Compound, Case, Functional, Remark, Enthalpy at 298 K with respect to the infinitely separated reactants [kJ/mol]
post-reactive complex in the gas-phase abstraction reaction of RuCl4 with SiH3 to give RuCl3 and SiH3Cl, doublet, ωB97M-V//ωB97X-D3(BJ), not checked against measurements; a ground state's spin is unsure, -298.6
the reactant complex of the gas-phase silylation CuCl + Si2Cl6 → Cu(SiCl3) + SiCl4, singlet, PBE0-D3(BJ)//ωB97X-D3(BJ), not checked against measurements, -84.0